First-principles data

- MoWTe₄ (space group Cm), two-dimensional crystal, 3-layer stack: r²SCAN+D3(BJ) (remark: doubtful) VBM depth below vacuum 4.94 eV
- BiSbS₃ (space group Cm), two-dimensional crystal, 2-layer stack: HSE06@PBE (remark: doubtful) VBM depth below vacuum 6.57 eV
- wurtzite cadmium(II) telluride(101̄0) surface, 4.0 Å thick film: PW91 VBM depth below vacuum 5.33 eV [measured: CdTe (F-43m): ionisation energy 5.8 eV]
- SnSiP2, sheet: PBE0@PBE (remark: doubtful) VBM depth below vacuum 6.25 eV
- Pb₂SeTe(112̄0) surface (space group R3̄m), 4.4 Å thick film: LDA VBM depth below vacuum 4.93 eV
- yttrium(III) oxide (Y₂O₃) (space group P4̄2₁c), (001) surface plane, 11.7 Å thick film: optB88-vdW VBM depth below vacuum 4.09 eV
- Sb₄Se₃Te₃ (space group Pm), two-dimensional crystal, 1 layer thick: HSE06@PBE (remark: doubtful) VBM depth below vacuum 5.65 eV
- monoclinic indium digermanate(110) surface, 15.9 Å thick film: HSE06@PBE (remark: doubtful: the step to a band edge, which was taken from another method's bands, may not hold here) VBM depth below vacuum 8.79 eV
- InBiSe₃ (space group R3m), two-dimensional crystal, 2-layer stack: HSE06@PBE (remark: doubtful) VBM depth below vacuum 5.56 eV
- Zn₂CdMgS₄(112̄0) surface (space group R3m), 5.9 Å thick film: vdW-DF-cx VBM depth below vacuum 5.92 eV
- YAlO₃(112̄0) surface (space group P3m1), 8.3 Å thick film: LDA VBM depth below vacuum 4.54 eV
- ZrO2, (100) film, about 9 Å thick, with Hf for the outermost Zr: HSE03 VBM depth below vacuum 5.92 eV
- WZ aluminium arsenide(112̄0) surface, 12.0 Å thick film: r2SCAN VBM depth below vacuum 5.70 eV [measured: AlAs (F-43m): ionisation energy 6 eV]
- WMoS4 (space group Cm), sheet, 2 layers: HSE06@PBE (remark: doubtful) VBM depth below vacuum 5.55 eV
- Zn₃Mg₂S₃Se₂(112̄0) surface (space group R3m), 7.9 Å thick film: PBEsol VBM depth below vacuum 6.12 eV
- KBrF6 (space group R-3), (11-20) surface, 3.8 Å film: PBEsol VBM depth below vacuum 8.43 eV